Compound; System; Theory; ΔZPE of activation from the adsorbed state [eV]
Ge(110):H with one H per top Ge; etch step (*Ge)(*GeH)2GeI + I(g) → (*GeH)2GeI2 + *Ge• (I• breaking the Ge-Ge back bond), lateral cell area of 1.36 nm²; r2SCAN+rVV10; -0.01